cubic ordered Si₀.₆₂₅Ge₀.₃₇₅ (P-43m, cubic) (at a pressure of 2 GPa) was studied in r2SCAN meta-GGA, where its frequency of the lowest Γ-point optical mode (negative values denote imaginary frequencies) equals 105.3 cm-1.
zinc-blende aluminum phosphide ((110)-plane biaxial strain: -3%) was studied in GFN1-xTB (tight binding), where its frequency of the lowest Γ-point optical mode (negative values denote imaginary frequencies) equals 380.1 cm-1.
A sheet of WS2 was studied in revPBE, where its frequency of the lowest Γ-point optical mode (negative values denote imaginary frequencies) equals 284.0 cm-1.
In3Ga3P5As (P3m1) was studied in DFT (PBE), where its frequency of the lowest Γ-point optical mode (negative values denote imaginary frequencies) equals 31.66 cm-1.
Within DFT (PBEsol), orthorhombic SnHfO₄ (Cmmm, orthorhombic) (under +3% shear between [010] and [001]) is found to have a frequency of the lowest Γ-point optical mode (negative values denote imaginary frequencies) of 118.8 cm-1.
Within DFT (PBE), trigonal CSi₃ (P3m1, trigonal) is found to have a frequency of the lowest Γ-point optical mode (negative values denote imaginary frequencies) of 138.5 cm-1.
Within PBE+D3(BJ), wurtzite InP (P63mc) (-2% biaxial strain in the (0001) plane) is found to have a frequency of the lowest Γ-point optical mode (negative values denote imaginary frequencies) of 46.21 cm-1.
tetragonal rutile tin dioxide ((001)-plane biaxial strain: +1%) was studied in DFT (PBEsol), where its frequency of the lowest Γ-point optical mode (negative values denote imaginary frequencies) equals 112.7 cm-1.